Calculated properties

Q: What does DFT (r2SCAN) give for V_O near the SiO$_{2}$/polar-face 4H-SiC interface (model 3) (interface 2 between 4H-SiC (C face, (000$\bar{1}$)) and amorphous SiO$_{2}$, 4.4 Å into the SiO$_{2}$, 2 Si nearest neighbours) (remark: one site in one model; shallow levels aren't counted)?
A: The most stable charge state from the VBM to the CBM of 4H-SiC is 0.00 e.